Sn<sub>Hf</sub>-O<sub>i</sub> in monoclinic hafnium(IV) oxide was studied in r²SCAN (remark: the host may rearrange around Sn_Hf–O_i(-4)), where its binding energy (positive if they attract) (Sn_Hf(-2) + O_i(-2) → Sn_Hf–O_i(-4)) equals -0.14 eV.

Sc on Zr's site next to Si on Zr's site in monoclinic ZrO2 (space group P21/c) was studied in PBE0 (remark: the host may rearrange around Sc_Zr–Si_Zr(+2); the host may rearrange around Sc_Zr(+1)), where its binding energy (positive if they attract) (Sc_Zr(+1) + Si_Zr(+1) → Sc_Zr–Si_Zr(+2)) equals 0.32 eV.

N on O's site next to Zr on Al's site in alpha-Al2O3 (space group R-3c) was studied in PBE0, where its binding energy (positive if they attract) (N_O(+1) + Zr_Al(+1) → N_O–Zr_Al(+2)) equals -0.05 eV, its binding energy (positive if they attract) (N_O(0) + Zr_Al(+1) → N_O–Zr_Al(+1)) equals 0.12 eV, its binding energy (positive if they attract) (N_O(-1) + Zr_Al(+1) → N_O–Zr_Al(0)) equals 0.93 eV, its binding energy (positive if they attract) (N_O(-1) + Zr_Al(0) → N_O–Zr_Al(-1)) equals 0.16 eV and its binding energy (positive if they attract) (N_O(-1) + Zr_Al(-1) → N_O–Zr_Al(-2)) equals -0.55 eV.

Within PBE0, Hf<sub>In</sub>-Sn<sub>Ga</sub> in indium gallium zinc oxide (space group P2/m) (compositionally ordered alloy) (remark: Hf_In–Sn_Ga(+2) can rearrange into a lower defect) is found to have a binding energy (positive if they attract) (Hf_In(+1) + Sn_Ga(+1) → Hf_In–Sn_Ga(+2)) of -0.10 eV.

W on Hf's site next to Y on Zr's site in HfZrO4 (space group Pc) (an ordered alloy) was studied in r²SCAN, where its binding energy (positive if they attract) (W_Hf(+2) + Y_Zr(-1) → W_Hf–Y_Zr(+1)) equals 0.48 eV, its binding energy (positive if they attract) (W_Hf(+1) + Y_Zr(-1) → W_Hf–Y_Zr(0)) equals 0.36 eV, its binding energy (positive if they attract) (W_Hf(0) + Y_Zr(-1) → W_Hf–Y_Zr(-1)) equals 0.11 eV, its binding energy (positive if they attract) (W_Hf(-1) + Y_Zr(-1) → W_Hf–Y_Zr(-2)) equals -0.11 eV and its binding energy (positive if they attract) (W_Hf(-2) + Y_Zr(-1) → W_Hf–Y_Zr(-3)) equals -0.12 eV.

C<sub>Si</sub>-Ti<sub>Si</sub> in β-trisilicon tetranitride was studied in HSE (remark: some electrons of C_Si–Ti_Si(-4) may be the host's own; C_Si–Ti_Si(-4) may not be converged), where its binding energy (positive if they attract) (C_Si(-2) + Ti_Si(-2) → C_Si–Ti_Si(-4)) equals -0.14 eV.

Within HSE, B<sub>C</sub>-C<sub>i</sub> in 4H-carborundum (space group P6<sub>3</sub>mc) is found to have a binding energy (positive if they attract) (Fermi level at the conduction band's bottom) of -0.17 eV and a binding energy (positive if they attract) (between neutral defects) of 2.47 eV.

Within HSE, Ge on Y's site next to a vacancy of Y in cubic Y2O3 (space group Ia-3) is found to have a binding energy (positive if they attract) (Fermi level at mid-gap) of 1.28 eV.